Simulation summary

Formula & Case & Theory & Remark & Result \\
\hline
Si$_{0.5}$Ge$_{0.5}$(100)(2×1)-H with all dimer atoms singly H-terminated & reaction Si-H* + AlMe2(OiPr) → Si-AlMe(OiPr)* + CH4 (ligand exchange on a hydrogen-ended surface), periodic surface cell, 1.22 nm² & transition-state theory on rev-vdW-DF2//r2SCAN+rVV10 & not checked against measurements; one random arrangement of the alloy & log10[k(100 °C)/s⁻¹], starting from the adsorbed state -1.9; log10[k(200 °C)/s⁻¹], starting from the adsorbed state 1.1; log10[k(300 °C)/s⁻¹], starting from the adsorbed state 3.1; log10[k(400 °C)/s⁻¹], starting from the adsorbed state 4.6 \\
OH-terminated α-cristobalite SiO$_2$(101) (4.9 single silanols/nm²) & etch step (*O)2SiF2 + HF(g) + HF(g) → (*O)SiF3 + *OH + HF(g) (HF breaking the Si-O back bond, with a second HF as the proton's relay; once the site has reacted with 1 HF), 1.63 nm^2 surface supercell & transition-state theory on r2SCAN+rVV10 & this method missed its lab check on barriers; a higher saddle may lie on the way & log10 of the kinetic constant in s⁻¹ for the adsorbed molecule passing over the barrier at 25 °C -10.8; log10 of the kinetic constant in s⁻¹ for the adsorbed molecule passing over the barrier at 250 °C -1.3; log10 of the kinetic constant in s⁻¹ for the adsorbed molecule passing over the barrier at 600 °C 3.8 \\
otherwise H-covered Si(111) & reaction SiH3CH3(g) → SiH2CH3* + H* (dissociative adsorption) at two neighbouring top atoms (bare Si and bare Si), 1.15 nm² cell & transition-state theory on rev-vdW-DF2//r2SCAN+rVV10 & r2SCAN+rVV10 missed its lab check on barriers & log10[k(800 °C)/s⁻¹], starting from the adsorbed state 11.3; log10[k(1000 °C)/s⁻¹], starting from the adsorbed state 11.3 \\